Calculations on Tl3Zn2Ta3O14 in R-3m with G₀W₀@r2SCAN yield a computed E_g^QP (G₀W₀) of 1.70 eV.
With G₀W₀@r2SCAN, we obtain for Ti2O3(HF)(OH)F·2H2O in P-1 a computed E_g^QP (G₀W₀) of 4.74 eV.
With G₀W₀@r2SCAN, we obtain for Cu2BaO4 in Imma a computed E_g^QP (G₀W₀) of 2.83 eV.